Computed values

Q: What does transition-state theory on HSE06-D3(BJ)//r2SCAN+rVV10 with a ωB97M-V cluster correction give for the reaction SiH3Cl(g) → SiH2Cl* + H* (dissociative adsorption) at the two atoms of one dimer (bare Si and bare Si) on otherwise Cl-covered Si(001)-2×1 (2.36 nm² cell) (remark: r2SCAN+rVV10 missed its lab check on barriers)?
A: The log10(r/s⁻¹) per free site from the gas at 1 Torr and 400 °C is 4.3, the log10(r/s⁻¹) per free site from the gas at 1 Torr and 600 °C is 3.8, the log10(r/s⁻¹) per free site from the gas at 1 Torr and 800 °C is 3.5, the log10(r/s⁻¹) per free site from the gas at 1 Torr and 1000 °C is 3.4, the log10 surface reaction rate constant (s⁻¹, from the adsorbed state, 400 °C) is 10.6 and the log10 surface reaction rate constant (s⁻¹, from the adsorbed state, 600 °C) is 11.0.